With r2SCAN, we obtain for an O atom (of a hydroxyl; neighbours Zn at 1.94 Å (which has 4 O), Ga at 2.02 Å (5 O); H at 0.964 Å; 0.96 Å from the defect) at interstitial H (charge -1; as a hydroxyl; nearest metals Zn at 2.4 Å, Zn at 2.4 Å, Ga at 2.5 Å, In at 2.9 Å and Ga at 2.9 Å) in low-density a-InGaZnO4 (ρ = 5.53 g/cm³) (remark: such values missed their lab check; a learned potential made the glass; metals trap two of the electrons, and in HSE06 such forms are almost never as stable as charge +1; includes a lasting rearrangement of the glass; the sign means little, as η is near 1) a C_Q(¹⁷O) of 6.58 MHz and a η (EFG) of 0.83.